Simulation summary

## C16H10CdN4O2 in P-1, No. 2
rVV10 results
volume: 10.1 Å³ per atom